DFT results

## Mo4RuOsSi2 (#99)
GGA-PBEsol results
rigidity modulus: 109 GPa
Young's modulus: 287 GPa

## K2Ba2MgHf2O5F6 (#129)
r²SCAN+rVV10 results
ρ: 5.91 g cm⁻³
energy above the convex hull of competing phases: 32 meV atom⁻¹
cohesive energy E_c: 5.97 eV per atom

## In2SbSeS (P-3m1)
r²SCAN+rVV10 results
magnetic moment: 0.00 μB/atom

## (1 1 1) Mg9Ni7Sn8 surface (#216)
RPBE results
hydrogen adsorption energy calculated with the RPBE functional: -0.56 eV

## Li4MgZr3N6 (#8)
r²SCAN results
magnetic moment: 0.00 μB/atom

## Li8CdSn4Te3S10 (#5)
r²SCAN results
enthalpy of formation: -0.96 eV per atom

## (0 0 1) Au4GeAs7 surface (#1), slab: large
the study of adsorption in BEEF-vdW (on RPBE's structures) results
BEEF-vdW ensemble standard deviation of the COOH adsorption energy: 0.25 eV
BEEF-vdW ensemble standard deviation of the HCOO adsorption energy: 0.31 eV
BEEF-vdW error estimate for the adsorption energy of COOH relative to that of HCOO: 0.10 eV

## ordered Sr0.25Ca0.75Se (#166)
r²SCAN+rVV10 results
volume per atom: 26.9 Å3/atom

## LaMgSiO4F (C2/c)
r²SCAN+rVV10 results
rigidity modulus: 57.4 GPa
Young's modulus: 150 GPa

## theta-Al2O3 (C2/m)
r²SCAN results
ρ: 3.62 g cm⁻³
energy above the convex hull of competing phases: 21 meV atom⁻¹
cohesive energy E_c: 6.43 eV per atom
observed: density 3.69 g/cm³ (θ); Al2O3 (phase not stated): cohesive energy 734.05 kcal/mol (enthalpy of atomisation at 298.15 K)

## BaSrRu2Rh2As4 (P-4m2)
r²SCAN results
volume per atom: 20.8 Å3/atom

## Mo6CTe8 (#148)
r²SCAN results
volume per atom: 25.4 Å3/atom